First-principles data

- LaCuHf2N4 in Cmcm: PET-OMAD-S (machine-learned potential) bulk modulus 185 GPa
- MgIn5O8 in F-43m, cubic: SevenNet-0 (machine-learned potential) bulk modulus 131 GPa
- CaNb2Ru3 in P4/mmm: PBEsol bulk modulus 151 GPa
- GaAl2As2Sb in Imm2, orthorhombic: PBEsol bulk modulus 65 GPa
- BeZnCuGaS4 in I-4, tetragonal: r2SCAN bulk modulus 88 GPa
- Ca2LaYAg2Te6 in C2/m, monoclinic: PBEsol bulk modulus 40 GPa
- Au2AlGaS4 in I222: rev-vdW-DF2 bulk modulus 30 GPa
- Sc8Al3InSe4 in R-3m, rhombohedral: SevenNet-l3i5 (machine-learned potential) bulk modulus 75 GPa